Calculated properties

| crystal | space group | system | functional | result | expt. |
|---|---|---|---|---|---|
| YAl3N4 | Pm-3m | constrained to the YSc3N4 lattice | PBE | directionally averaged hole effective mass (harmonic mean) 0.197 m_0 | - |
| B1 aluminum nitride | - | - | PBEsol | Hill shear modulus 228.4 GPa; Young's modulus (Voigt–Reuss–Hill average) 531.6 GPa; E − E_WZ 103.6 meV/atom | AlN (P63mc): shear modulus = 131 GPa; AlN (hexagonal, P63mc): Young's modulus = 345 GPa |
| Pb2HfSnO6 | Pmm2 | - | MACE-MPA-0 (machine-learned potential) | lowest optical phonon frequency at Γ (imaginary shown as negative) -62.05 1/cm | - |
| NbSi2O6 | C222 | - | PBE | V/N 16.7 Å3/atom | - |
| In2GaP3 | Imm2 | -0.8% uniaxial strain along [001] | r2SCAN | V/N 23.7 Å3/atom | - |
| Y2ScInN4 | R-3m | - | PET-MAD-S 1.6+D3(BJ) (machine-learned potential) | V/N 13.1 Å3/atom | - |
| AlIn3PSb3 | R3m | - | r2SCAN | V/N 31.1 Å3/atom | - |
| Sc2InAlN4 | R-3m | +2% uniaxial strain along [0001] | PBEsol | lowest optical phonon frequency at Γ (imaginary shown as negative) 111.5 1/cm; direction-averaged optical dielectric constant 8.602; mean long-wavelength refractive index 2.933 | - |